DFT results

We ran HSE06 hybrid DFT on the (10-1) facet of Ca6Se5S [C2/m, #12] (terminated by Ca6Se5S over Ca6Se5S, from the bulk band edges) and found that its conduction band minimum below the vacuum level is 2.20 eV.

We ran r2SCAN meta-GGA on a neutral Sn monovacancy (VSn) in alpha-Sn3Co (site 16g at 0.17 0.2 0.7, Sn-rich) and found that its ΔE_f is 0.97 eV.

When the (100) facet of VNa5O5 [Pbcm, #57] (terminated by a half-occupied layer of Na2O2 over 2 O, from the bulk band edges) is calculated with HSE06 hybrid DFT, the conduction band minimum below the vacuum level is 0.92 eV.

When a F atom occupying a Se lattice site (FSe) in silver hexaselenohypodiphosphate (Ag2PSe3) [P2_12_12_1, #19] (site 4a at 0.24 0.2 0.79) is calculated with r²SCAN with HSE06 band edges, the trap level E_t − E_v (1+/1-) is 0.87 eV and the trap depth E_c − E_t (1+/1-) is 1.00 eV.

We ran HSE06 hybrid DFT on a Pt atom occupying a La lattice site (PtLa) in hexagonal lanthana and found that its trap level E_t − E_v (1-/3-) is 3.35 eV and its trap depth E_c − E_t (1-/3-) is 1.93 eV.

When TiCaF5 [C2/c, #15] is calculated with r²SCAN+U, the ΔE_f is -3.93 eV atom⁻¹.

When an O monovacancy (VO) in calcium hydroxychloride (Ca(OH)Cl) [P6_3mc, #186] (in the growth that favours it most) is calculated with r²SCAN with HSE06 band edges (remark: further charges may be stable), the energy of formation for net charge +2 with the electron chemical potential at the VBM is -3.06 eV, the energy of formation for net charge 0 with the electron chemical potential at the VBM is 1.87 eV, the energy of formation for net charge -1 with the electron chemical potential at the VBM is 8.84 eV and the energy of formation for net charge -2 with the electron chemical potential at the VBM is 16.34 eV.

When a F self-interstitial (F_i) in scandium fluoride (ScF3) [Pm-3m, #221] (in the growth that favours it most) is calculated with r²SCAN with HSE06 band edges, the energy of formation for net charge +1 with the electron chemical potential at the VBM is 0.77 eV, the energy of formation for net charge 0 with the electron chemical potential at the VBM is 1.86 eV and the energy of formation for net charge -1 with the electron chemical potential at the VBM is 4.29 eV.

We ran r²SCAN+rVV10 on the (110) facet of Ba(OH)2·H2O [Pmc2_1, #26] (terminated by H (out of OH) over O (out of OH), OH and BaH) and found that its shift of the outer H atoms toward the vacuum, relative to the slab midplane is -0.12 Å.

When F on Se's site in α-SnSe [Pnma] is calculated with HSE06 hybrid DFT (remark: further charges may be stable), the trap level E_t − E_v (1+/0) is 1.05 eV and the trap depth E_c − E_t (1+/0) is 0.00 eV.

We ran HSE06 hybrid DFT on cobalt replacing neodymium in neodymium metaborate [No. 15] (remark: 4f levels left out) and found that its trap level E_t − E_v (1+/0) is 0.39 eV, its trap depth E_c − E_t (1+/0) is 6.99 eV, its trap level E_t − E_v (0/1-) is 1.01 eV, its trap depth E_c − E_t (0/1-) is 6.38 eV, its trap level E_t − E_v (1-/2-) is 5.63 eV and its trap depth E_c − E_t (1-/2-) is 1.75 eV.

We ran r²SCAN+rVV10 on the (0001) facet of ordered SnTe0.5Se0.5 [R3m, #160] (terminated by Sn over Te and, on the other side, terminated by Se over Sn) and found that its mean E_surf is 0.36 J/m^2 and its mean tensile surface stress τ (in-plane average) is 1.9 N/m.